Computed values

At the HSE06 trap levels in a Markov noise model with charge-sheet steps level, fourfold-coordinated F adjacent to Y in a 3.2 nm HfO<sub>2</sub> film on 1.4 nm of SiO<sub>2</sub> shows a log10 of the telegraph noise in µV of 2.30.